First-principles data

According to transition-state theory on ωB97M-V//r2SCAN+rVV10, the reaction Mo(cht)(CO)3 → Mo(cht)(CO)2* + CO (Mo(cht)(CO)3 = tricarbonyl(cycloheptatriene)molybdenum) on methyl-terminated amorphous SiO2 with residual OH (2.8 Si-CH3 and 1.4 OH per nm²), a model of SiOCH (1.45 nm² supercell, gas pressure 10 Pa) (remark: r2SCAN+rVV10 missed its lab check on sticking probabilities; one patch of a glass that a learned potential made; the slab may have a lower form; with estimated vibrations) has a log10 of the net rate per site in s⁻¹, ignoring competing reactions (150 °C) of -11.1, a log10 of the net rate per site in s⁻¹, ignoring competing reactions (250 °C) of -9.3, a log10 of the net rate per site in s⁻¹, ignoring competing reactions (350 °C) of -8.0 and a log10 of the net rate per site in s⁻¹, ignoring competing reactions (450 °C) of -7.0.